Computed values

According to PET-OMat-S (machine-learned potential), Hf2Co (I4/mcm) has a C44 of 26.17 GPa and a νH of 0.401.

According to MVS, At3 Ca1 Na1 (P63/mmc) has a calculated minimum vertical band gap of 2.992 eV.

According to r2SCAN, Co2 La1 Lu1 Si2 (Imma) (+2.4% [100] uniaxial strain, lateral dimensions fixed) (remark: without LO-TO splitting) has a highest Γ-point phonon frequency of 391 cm^-1.

According to PBEsol, Ir2 Nb3 V3 (R32) has a V/N of 15 A^3/atom.

At the r2SCAN level, Cd2MgSe3 (Imm2) shows a wavenumber of the lowest-lying optical phonon at the Brillouin zone centre (negative if imaginary) of 44.21 cm^-1, a mean phonon thermal conductivity κph at a temperature of 300 K of 5.836 W m⁻¹ K⁻¹ and a κl,avg (300 K, no isotope scattering) of 5.969 W m⁻¹ K⁻¹.

According to PET-OMAD-S (machine-learned potential), Ca1 Ge2 Y1 (Amm2) (remark: without LO-TO splitting) has a highest Γ-point phonon frequency of 220 cm^-1.

According to mBEEF, Cu1 Ru1 (Pmma) (remark: doubtful: it includes the strain energy of another functional's geometry) has a ΔHf of 0.3 eV/atom.

At the HSE06 level, N2 Nb1 Y1 (P63/mmc) shows a ΔHf of -1.6 eV/atom.